Co8Pt (I4/mmm); r2SCAN meta-GGA; spontaneous magnetization 1.75 T; P(E_F) -62 %
monoclinic Zn(NH3)2(NH2)Br (P2_1/c); r²SCAN+rVV10; E_hull 0.0 meV atom⁻¹; cohesive energy 3.31 eV per atom; calculated density 2.40 g/cm3 [observed: density = 2.28 g/cm³ (single crystal, 100 K, X-ray density, single-crystal X-ray diffraction)]